{"formula": "Ge", "case": "W_{i}, in the growth that favours it most, with chemical potentials relative to the elements of 0 eV for W", "xc": "r2SCAN with HSE06 band edges", "remark": "an unsure finite-size correction; a lower state may be missing; the defect may not keep this charge in a larger cell; not checked against measurements", "formation energy E_f of the defect with charge +3 for a Fermi level at the top of the valence band [eV]": 5.37}
{"formula": "Ta3N5", "sg": "Cmcm", "case": "O on N's site, on the 8f site with 3 Ta neighbours at a mean 2.01 Å, with chemical potentials relative to the elements of -3.82 eV for O and -1.02 eV for N", "xc": "r2SCAN with HSE06 band edges", "remark": "not checked against measurements", "formation energy E_f of the defect with charge +1 for a Fermi level at the top of the valence band [eV]": -1.84, "E_form (E_F at midgap) [eV]": -0.71}
{"formula": "2H-WSe2", "case": "Mn_{i}, in the growth that favours it most, with chemical potentials relative to the elements of -1.07 eV for Mn", "xc": "r2SCAN+rVV10 with HSE06 band edges", "remark": "a lower state may be missing; not checked against measurements", "formation energy E_f of the defect with charge +2 for a Fermi level at the top of the valence band [eV]": 1.32, "formation energy E_f of the defect with charge +1 for a Fermi level at the top of the valence band [eV]": 2.32, "formation energy E_f of the defect with charge 0 for a Fermi level at the top of the valence band [eV]": 3.53, "formation energy E_f of the defect with charge -1 for a Fermi level at the top of the valence band [eV]": 4.93, "E_form (E_F at midgap) [eV]": 2.82}
{"formula": "C", "sg": "Fd-3m", "case": "Mo on C's site, in the growth that favours it most, with chemical potentials relative to the elements of -0.43 eV for Mo and 0.12 eV for C", "xc": "r2SCAN with HSE06 band edges", "remark": "not converged with the cell's size; an unsure finite-size correction; not checked against measurements", "formation energy E_f of the defect with charge +2 for a Fermi level at the top of the valence band [eV]": 11.56}
{"formula": "alpha-As2Te3", "sg": "C2/m", "case": "Si on Te's site, on the 4i site with 3 As neighbours at a mean 2.82 Å, in the growth that favours it most, with chemical potentials relative to the elements of -0.28 eV for Si and 0 eV for Te", "xc": "r2SCAN+rVV10 with HSE06 band edges", "remark": "a lower state may be missing; not checked against measurements", "formation energy E_f of the defect with charge 0 for a Fermi level at the top of the valence band [eV]": 1.89, "formation energy E_f of the defect with charge -2 for a Fermi level at the top of the valence band [eV]": 2.33, "E_form (E_F at midgap) [eV]": 1.57}
{"formula": "monoclinic ZrO2", "sg": "P2_1/c, #14", "case": "Na_{Zr}, in the growth that favours it most, with chemical potentials relative to the elements of -2.26 eV for Na and -9.04 eV for Zr", "xc": "r2SCAN with HSE06 band edges", "remark": "not checked against measurements", "formation energy E_f of the defect with charge -1 for a Fermi level at the top of the valence band [eV]": 5.91}
{"formula": "alpha-Si3N4", "sg": "P31c, #159", "case": "Ca_{Si}, on the 6c site with 4 N neighbours at a mean 1.74 Å, in the growth that favours it most, with chemical potentials relative to the elements of -2.39 eV for Ca and -1.6 eV for Si", "xc": "r2SCAN with HSE06 band edges + a polaron self-interaction correction", "remark": "not converged with the cell's size; not checked against measurements", "formation energy E_f of the defect with charge -1 for a Fermi level at the top of the valence band [eV]": 7.18, "E_form (E_F at midgap) [eV]": 4.11}
{"formula": "4H-SiC", "sg": "P6_3mc, #186", "case": "Cr_{C}, on the 2a site with 4 Si neighbours at a mean 1.89 Å, in the growth that favours it most, with chemical potentials relative to the elements of -0.15 eV for Cr and -0.27 eV for C", "xc": "r2SCAN with HSE06 band edges", "remark": "not checked against measurements", "formation energy E_f of the defect with charge +2 for a Fermi level at the top of the valence band [eV]": 3.91, "formation energy E_f of the defect with charge +1 for a Fermi level at the top of the valence band [eV]": 4.63, "formation energy E_f of the defect with charge 0 for a Fermi level at the top of the valence band [eV]": 6.77, "formation energy E_f of the defect with charge -1 for a Fermi level at the top of the valence band [eV]": 9.66, "formation energy E_f of the defect with charge -2 for a Fermi level at the top of the valence band [eV]": 13.05, "E_form (E_F at midgap) [eV]": 6.20}